Ti(OiPr)4 adsorbed on chlorinated monoclinic HfO2(-111), with 2.3 terminal Cl and 6.9 bridging Cl per nm² (coverage 0.57 per nm², intact) was studied in ωB97M-V//r2SCAN+rVV10 (remark: not checked against measurements), where its adsorption energy (negative if bound) equals -1.13 eV.
Within ωB97M-V//r2SCAN+rVV10, SiMe3Cl adsorbed on bare GaP(110) (coverage 0.80 per nm², intact) (remark: the same calculation in r2SCAN+rVV10 missed its lab check) is found to have an adsorption energy (negative if bound) of -0.75 eV.
CH3OH adsorbed on Si-terminated ZrSi2(021) (axes c < a < b) was studied in optB88-vdW//rev-vdW-DF2 (remark: the same calculation in rev-vdW-DF2 missed its lab check), where its adsorption energy (negative if bound) equals -0.77 eV and its formation energy (against CH4(g), H2O(g) and H2(g)) equals 0.38 eV.
Within optB88-vdW//rev-vdW-DF2, MoO₂F₂ adsorbed on O-precovered Mo(110) with 10.7 O atoms per nm² (1.12 nm² cell) (remark: the same calculation in rev-vdW-DF2 missed its lab check on clean surfaces; the layer rearranges into a higher form than its reference, and a lower one may exist; the layer has a lower arrangement that the search missed) is found to have an adsorption energy (negative if bound) of -2.49 eV.
Within optB88-vdW//rev-vdW-DF2, MeCp-precovered Rh(111) (1.9 ligands/nm²) with adsorbed CH₃CH₂I (1.57 nm² cell) (remark: the same calculation in rev-vdW-DF2 missed its lab check on clean surfaces) is found to have an adsorption energy (negative if bound) of -1.18 eV.
Within r2SCAN+rVV10//rev-vdW-DF2, Mo((CH3)3CN)2(N(CH3)2)2 adsorbed on Si-terminated tetragonal MoSi2(112) precovered with 19.4 Mo per nm² (1.65 nm² cell) (remark: the same calculation in rev-vdW-DF2 missed its lab check on clean surfaces; an adsorbed state may be short-lived) is found to have an adsorption energy (negative if bound) of -6.93 eV and a change in adsorption energy from the clean surface (positive if weaker) of -3.46 eV.
Within rev-vdW-DF2//r2SCAN+rVV10, CoCp2 adsorbed on fluorinated bixbyite In2O3(111), with 3.4 bridging F per nm² (coverage 0.56 per nm², intact) (remark: not checked against measurements; a self-trapped state could be lower; the gap nearly closes, so it's sensitive to the cell and method; a bond of the surface opens) is found to have an adsorption energy (negative if bound) of -1.88 eV.
NH₃* on Ir(100) was studied in RPBE//rev-vdW-DF2 (remark: the same calculation in rev-vdW-DF2 missed its lab check), where its adsorption energy (negative if bound) equals -0.86 eV.
Within optB88-vdW//rev-vdW-DF2, AlH₂(acetylacetonate) adsorbed on Al-terminated NiAl(100) (acac: acetylacetonate) (remark: the same calculation in rev-vdW-DF2 missed its lab check; a bond is so stretched that an adsorbate may be little more than its pieces) is found to have an adsorption energy (negative if bound) of -3.78 eV and a formation energy (against Al(s), CH4(g), H2O(g) and H2(g)) of 0.11 eV.
Within RPBE//rev-vdW-DF2, MoCl₄ on Si-terminated Mo₃Si(110) with 14.8 H atoms per nm² preadsorbed (1.35 nm² cell) (remark: the same calculation in rev-vdW-DF2 missed its lab check on clean surfaces; an adsorbed state may be short-lived) is found to have an adsorption energy (negative if bound) of -1.02 eV.
adsorbed HBr on β-Si₃N₄(0001) terminated with 6.0 Cl plus 6.0 NH per nm² (coverage 0.67 per nm², intact) was studied in rev-vdW-DF2//r2SCAN+rVV10 (remark: not checked against measurements), where its adsorption energy (negative if bound) equals -0.15 eV.
ZnEt2 adsorbed on 4H-SiC(000-1), with one H on each top C atom (coverage 1.02 per nm², intact) was studied in ωB97M-V//r2SCAN+rVV10 (remark: not checked against measurements), where its adsorption energy (negative if bound) equals -0.57 eV.
Within HSE06-D3//r2SCAN+rVV10, SiHCl₃ on GaN(0001) with the top Ga atoms 75% NH₂- and 25% NH₃-covered (coverage 0.95 per nm², intact) (remark: not checked against measurements; the slab has an unscreened polarization field) is found to have an adsorption energy (negative if bound) of -0.45 eV.
N2 adsorbed on Si-terminated tetragonal WSi2(112) precovered with 14.5 Si per nm² (1.24 nm² cell) was studied in RPBE//rev-vdW-DF2 (remark: the same calculation in rev-vdW-DF2 missed its lab check on clean surfaces; the surface itself rearranges; the layer rearranges into a lower form than its reference; an adsorbed state may be short-lived; the search may have missed a lower arrangement of the layer), where its adsorption energy (negative if bound) equals -0.16 eV and its change in adsorption energy from the clean surface (positive if weaker) equals -0.22 eV.
Within optB88-vdW//rev-vdW-DF2, AlCl₃ on the Al-precovered (3.9 atoms nm⁻²), Al/Ir-terminated IrAl(110) surface (1.02 nm² cell) (remark: the same calculation in rev-vdW-DF2 missed its lab check on clean surfaces; it may split as it lands) is found to have an adsorption energy (negative if bound) of -2.19 eV and a change in adsorption energy from the clean surface (positive if weaker) of -0.11 eV.
SiCl4 adsorbed on Si-terminated CoSi2(111) precovered with 0.7 iPr-dad per nm² (1.49 nm² cell, iPr-dad: 1,4-diisopropyl-1,4-diazabutadiene) was studied in optB88-vdW//rev-vdW-DF2 (remark: the same calculation in rev-vdW-DF2 missed its lab check on clean surfaces), where its adsorption energy (negative if bound) equals -0.68 eV.
Within ωB97M-V//r2SCAN+rVV10, acetylacetone (enol) adsorbed on zinc-blende ZnS(110), with one H2S for each top Zn, a third of them split into SH and H (coverage 0.82 per nm², intact) (remark: not checked against measurements) is found to have an adsorption energy (negative if bound) of -0.65 eV.
C2H2 adsorbed on Al-terminated D023-ZrAl3(110) was studied in rev-vdW-DF2 (remark: this method missed its lab check), where its adsorption energy (negative if bound) equals -2.53 eV and its formation energy (against CH4(g) and H2(g)) equals 1.98 eV.
Within r2SCAN+rVV10, MgCp2 adsorbed on bare InP(110) (coverage 0.68 per nm², intact) (remark: this method missed its lab check; partly dissociated, with a bond stretched by over 18%) is found to have an adsorption energy (negative if bound) of -1.19 eV.
Ta(CH₃)₃Cl₂ on Al-terminated Al₃Ta(110) with 17.2 H atoms per nm² preadsorbed (1.4 nm² cell) was studied in RPBE//rev-vdW-DF2 (remark: the same calculation in rev-vdW-DF2 missed its lab check on clean surfaces; the surface itself rearranges; the layer rearranges into a higher form than its reference, and a lower one may exist; the search may have missed a lower arrangement of the layer; may include a further rebuilding of the surface), where its adsorption energy (negative if bound) equals 0.49 eV and its change in adsorption energy from the clean surface (positive if weaker) equals 0.30 eV.
Within r2SCAN+rVV10//rev-vdW-DF2, C₂H₄ on the Si-terminated PtSi(011) surface (axes b < a < c) with a precoverage of 15.8 Si per nm² (1.58 nm² cell) (remark: the same calculation in rev-vdW-DF2 missed its lab check on clean surfaces; the surface itself rearranges; the layer rearranges into a higher form than its reference, and a lower one may exist; the search may have missed a lower arrangement of the layer) is found to have an adsorption energy (negative if bound) of -2.04 eV and a change in adsorption energy from the clean surface (positive if weaker) of 0.10 eV.
Within r2SCAN+rVV10//rev-vdW-DF2, RuH₂(PF₃)₄ adsorbed on the CH₃-precovered Al-terminated RuAl(100) surface (2.5 CH₃/nm²) (1.61 nm² cell) (remark: the same calculation in rev-vdW-DF2 missed its lab check on clean surfaces; an adsorbed state may be short-lived) is found to have an adsorption energy (negative if bound) of -0.90 eV.
AlI₃ on Al/Rh-terminated RhAl(110) in the presence of preadsorbed rhodium (15.8 × 10¹⁴ atoms/cm²) (1.01 nm² cell) was studied in rev-vdW-DF2 (remark: this method missed its lab check on clean surfaces; the surface itself rearranges; a bond is so stretched that an adsorbate may be little more than its pieces; an adsorbed state may be short-lived; it may split as it lands; a ligand has nearly left the adsorbed molecule), where its adsorption energy (negative if bound) equals -5.03 eV.
Within rev-vdW-DF2, Ni(CO)4 adsorbed on Ni-terminated δ-Ni2Si(100) (axes b < a < c) precovered with 3.8 Cl per nm² (1.05 nm² cell) (remark: this method missed its lab check on clean surfaces; the layer rearranges into a higher form than its reference, and a lower one may exist; it may split as it lands) is found to have an adsorption energy (negative if bound) of -1.90 eV.